DFT results

Compound  Space group  Method  Result
niobium vanadium boride (NbVB3)  Cmcm  DFT (r2SCAN)  modulus of elasticity in shear 232 GPa; Young modulus 550 GPa; Poisson coefficient 0.19; ρ_calc 6.38 g/cm3; hydrostatic bulk modulus 292 GPa; universal anisotropy index A^U 0.11
NbPdPt  Pmmm  DFT (r2SCAN)  ρ × λ (worst axis) 20.4 ×10⁻¹⁶ Ω m²
sodium ruthenium oxide (Na2RuO3)  C2/c  DFT (r2SCAN)  max. atomic-sphere spin moment m_s 1.12 μB
C35H24N2O14Rh2  P-1  r2SCAN+rVV10  m_e* (DOS) 4.4 m0; conduction-band effective DOS at 300 K 2.3e+20 cm^-3; ΔE to next CB 0.39 eV; hole eff. mass 2.3 m0; density of states effective mass of holes 6.9 m0; VB effective density of states at 300 K 4.5e+20 cm^-3
magnesium chromium boride (MgCrB4)  I-4m2  DFT (r2SCAN)  optical reflectivity R at 450 nm 40 %; optical reflectivity R at 550 nm 40 %; optical reflectivity R at 633 nm 42 %; optical reflectivity R at 650 nm 42 %
strontium copper tin arsenide (Sr2Cu4SnAs3)  P-4m2  DFT (r2SCAN)  average QTAIM charge of Sr 1.41 e; average QTAIM charge of Cu -0.03 e; average QTAIM charge of Sn 0.03 e; average QTAIM charge of As -0.91 e
C6H13Cl2NO  P-1  r2SCAN+rVV10 shifted to the HSE06 gap  index of refraction at 5° to the b-axis for a wavelength of 589 nm 1.60; real part of the refractive index at 589 nm with the electric field 28° off the a axis 1.62; refractive index n for 589 nm light polarised at 35° to the c axis 1.66
strontium vanadium oxide (Sr4V2O9)  P-3c1  DFT (r2SCAN)  n(V 3d) per atom summed over filled states 2.8; V 3d-band center vs. VBM (occupied states) -3.64 eV; n(O 2p) per atom summed over filled states 5.0; O 2p-band center vs. VBM (occupied states) -2.32 eV
In4Sn intermetallic  C2/m  DFT (r2SCAN)  mean Bader atomic volume of indium 26.2 Å^3; mean Bader atomic volume of tin 27.8 Å^3
PrPdIn  P-62m  DFT (r2SCAN)  V/N 23.6 Å³/atom
HfCrRh14 intermetallic  P4/mmm  DFT (r2SCAN)  DOS(E_F) (with SOC) 1.07 per eV per atom; cohesive energy including spin-orbit coupling 5.40 eV per atom
lithium rhodium silicide (LiRh2Si2)  P4/mbm  DFT (r2SCAN)  V/N 13.4 Å³/atom
Ag1 O8 P2 Pt1  P-1  hybrid DFT (HSE06)  highest Ag on-site moment magnitude within atom-centered spheres 0.33 μB; highest O on-site moment magnitude within atom-centered spheres 0.11 μB
strontium lanthanum indium selenide (Sr2LaInSe5)  Cmc21  r2SCAN+rVV10  V/N 28.5 Å³/atom
Co4InSn6  I-42m  DFT (r2SCAN)  V_zz at the Co nucleus -2.33 ×10²¹ V/m²; (V_xx − V_yy)/V_zz at the Co site 0.60; Co quadrupolar coupling magnitude 23.7 MHz; highest Co NQR frequency 4.88 MHz; V_zz at the In nucleus 3.04 ×10²¹ V/m²; (V_xx − V_yy)/V_zz at the In site 0.00
magnesium mercury cadmium selenide (Mg2HgCdSe4)  I-42m  r2SCAN+rVV10  bulk modulus B_0 52 GPa
Ta4SiTe4  Pbam  r2SCAN+rVV10  optical reflectivity R at 450 nm 35 %; optical reflectivity R at 550 nm 39 %; optical reflectivity R at 633 nm 43 %; optical reflectivity R at 650 nm 45 %
CaLa7Mn8O24  Pm  r2SCAN+U  V/N 11.9 Å³/atom
Ti4RuIr3 intermetallic  Fmmm  DFT (r2SCAN)  electronic DOS at the Fermi energy 0.85 per eV per atom
lutetium zinc arsenide (LuZn3As3)  P63/mmc  DFT (r2SCAN)  ΔE(VB1–VB2) 0.00 eV
SnTaTe2  P-6m2  r2SCAN+rVV10  mean Bader atomic volume of tin 33.8 Å^3; mean Bader atomic volume of tantalum 16.0 Å^3; mean Bader atomic volume of tellurium 31.2 Å^3
potassium tantalum sulfide (KTaS5)  P21/c  DFT (r2SCAN)  electron effective mass m* 2.50 m0
barium gadolinium gold telluride (BaGdAuTe3)  Cmcm  r2SCAN+rVV10  V_zz at the Ba nucleus -2.11 ×10²¹ V/m²; (V_xx − V_yy)/V_zz at the Ba site 0.09; Ba quadrupolar coupling magnitude 12.1 MHz; highest Ba NQR frequency 6.04 MHz; V_zz at the Gd nucleus -4.24 ×10²¹ V/m²; (V_xx − V_yy)/V_zz at the Gd site 0.92
yttrium iron silicide (Y2Fe3Si)  P63/mmc  DFT (r2SCAN)  minimum Fe–Fe interatomic distance 2.56 Å; NN Fe–Si separation 2.61 Å; NN Y–Fe separation 3.03 Å